Simulation summary

* ilmenite-type ZnTiO₃: r2SCAN, at 0 K, by one route spontaneous polarization Ps 0 μC/cm2
* BiFeO₃ (space group Cc): r2SCAN+U, at 0 K, by one route spontaneous polarization Ps 146.8 μC/cm2 [observed: BiFeO3 (R3c): spontaneous polarisation 100 μC/cm²]